First-principles data

DFT (PBEsol) predicts that the band of the symmetric Mo-O stretch of OH bonded to Mo (mixed with the motion of the slab's own bonds; one mode per cell) at the reacting site after the step O-MoCl3(OH)* + H2O → O-MoCl2(OH)2* + HCl (earlier: MoCl5 binds at O-H and loses Cl as HCl, then H2O replaces the grafted group's Cl with OH, releasing HCl) on SiO2(101) (α-cristobalite, 4.9 single silanols/nm²) (slab model with a cell area of 1.6 nm²) (remark: the product may have lower forms) has a mean length of the stretching bonds of 1.859 Å.